Calculated properties

Crystal	System	Method	Remark	Result
MoOCl₄ on NH/Mo(321) at a precoverage of 10.8 NH/nm²	cell cross-section 1.11 nm^2	r2SCAN+rVV10//rev-vdW-DF2	the same calculation in rev-vdW-DF2 missed its lab check on clean surfaces; the layer rearranges into a higher form than its reference, and a lower one may exist; a pose with a barely broken bond is lower; an adsorbed state may be short-lived; it may split as it lands	change in adsorption energy from the clean surface (positive if weaker) 2.96 eV
an α-In2Se3-type monolayer of Ga2SSe2 (S-Ga-Se-Ga-Se from the bottom)	the polar form is the one with its fourfold metal below, in a form that is polar, but stacked as AbBaC, on its own relaxed lattice	r2SCAN	not checked against measurements	energy relative to the polar form 1.63 meV per 5-atom cell
Ti(N(CH3)2)2Cl2 adsorbed on Si/Ti-terminated Ti5Si3(0001)	-	r2SCAN+rVV10//rev-vdW-DF2	the same calculation in rev-vdW-DF2 missed its lab check on binding energies; run without spin, with rev-vdW-DF2's change with spin added	harmonic free energy of adsorption at 10 Pa (200 °C) -1.97 eV; harmonic free energy of adsorption at 10 Pa (300 °C) -1.63 eV; harmonic free energy of adsorption at 10 Pa (400 °C) -1.29 eV
zircon-type HfSiO₄	complex of substitutional La on the Hf site and the H interstitial (La(Hf)–Hᵢ), charge +2, spin 1, about C1 symmetry, nucleus: O with 1 Si at 1.65 Å and 1 Hf at 2.09 Å, with the most spin	HSE06	the defect's images may have set the spin's place	isotropic ¹⁷O hyperfine coupling a -29.3 MHz; axial ¹⁷O hyperfine coupling b (A∥ = a + 2b) -45.4 MHz; quadrupole coupling eQVzz/h of ¹⁷O -9.17 MHz; field-gradient asymmetry η 0.80; net spin on the atom (in its Voronoi cell) 0.555 electrons; net s spin on the atom (in its PAW sphere) 0.011 electrons